We ran r²SCAN on Cu2AuAl (P4/mmm) and found that its energy of formation is -0.22 eV per atom. We ran r2SCAN+rVV10 on Th3P4-type Th3As4 and found that its electrons per atom (filled shells, Th 6d) is 2.5, its electrons per atom (filled shells, Th 5f) is 0.6, its band centre from the valence band top (filled shells, Th 5f) is -1.42 eV, its electrons per atom (filled shells, As 4s) is 1.5, its band centre from the valence band top (filled shells, As 4s) is -10.07 eV and its electrons per atom (filled shells, As 4p) is 3.6. We ran r2SCAN+rVV10 on SrPt2Bi4 (P4_2/mnm) and found that its mean Bader basin volume (Sr) is 20.6 Å³, its mean Bader basin volume (Pt) is 27.4 Å³ and its mean Bader basin volume (Bi) is 28.1 Å³. We ran r2SCAN+rVV10 shifted to the HSE06 gap on CaMgPBr (R-3m) and found that its refractive index at 589 nm (across c) is 2.39 and its refractive index at 589 nm (along c) is 2.34. When Rb2TlSb2 (C2/m) is calculated with r2SCAN+rVV10, the states at the Fermi level per eV per atom of its element (Tl 6s) is 0.24, the states at the Fermi level per eV per atom of its element (Tl 6p) is 0.28, the states at the Fermi level per eV per atom of its element (Sb 5s) is 0.029 and the states at the Fermi level per eV per atom of its element (Sb 5p) is 0.78. We ran r²SCAN on Sr2AgIn7 (P-4m2) and found that its density is 6.46 g/cm³. We ran r2SCAN+rVV10 on C12H8N4O (Fdd2) and found that its gap slope with pressure is -105 meV/GPa, its computed gap slope with log volume is 1.29 eV, its computed least direct gap slope with log volume is 1.16 eV and its hydrostatic bulk modulus is 12.3 GPa. When InSnSb (P6_3mc) is calculated with r2SCAN+rVV10, the mean Bader basin volume (In) is 26.0 Å³, the mean Bader basin volume (Sn) is 27.9 Å³ and the mean Bader basin volume (Sb) is 33.6 Å³. When ZrPd7Sn2 (I4/mmm) is calculated with r²SCAN, the interband ε2 (3 eV) is 13 and the interband ε2 (5 eV) is 7.1. We ran r²SCAN on Ni3Cu2 (R-3m) and found that its energy of formation is 0.02 eV per atom. When ZrMoAl (Imma) is calculated with r²SCAN, the field gradient Vzz (Zr) is -3.18 ×10²¹ V/m², the field gradient's asymmetry (Zr) is 0.55, the quadrupole coupling size (Zr) is 13.5 MHz, the highest NQR line (Zr) is 3.85 MHz, the field gradient Vzz (Mo) is 5.02 ×10²¹ V/m² and the field gradient's asymmetry (Mo) is 0.31. When Hf5TiN5 (C2/m) is calculated with r²SCAN, the reflectance (450 nm) is 52 %, the reflectance (550 nm) is 50 %, the reflectance (633 nm) is 56 % and the reflectance (650 nm) is 59 %. We ran r2SCAN+rVV10 on CsLiZrBr6 (P-31c) and found that its electron density of states mass is 9.4 m_e, its effective density of conduction states at 300 K is 7.2e+20 per cm³, its distance to the next conduction band is 0.00 eV, its hole mass is 6.1 m_e, its hole density of states mass is 14 m_e and its effective density of valence states at 300 K is 1.3e+21 per cm³. We ran r²SCAN on Sc4Rh2PtAu (R-3m) and found that its bulk modulus is 139 GPa. We ran r²SCAN on Mg3Pd4In4 (Immm) and found that its reflectance (450 nm) is 66 %, its reflectance (550 nm) is 69 %, its reflectance (633 nm) is 72 % and its reflectance (650 nm) is 73 %. When Na3SmTm2Se6 (C2/m) is calculated with r2SCAN+rVV10, the electron density of states mass is 1.3 m_e, the effective density of conduction states at 300 K is 3.8e+19 per cm³, the distance to the next conduction band is 0.47 eV, the hole mass is 0.76 m_e, the hole density of states mass is 1.5 m_e and the effective density of valence states at 300 K is 4.4e+19 per cm³.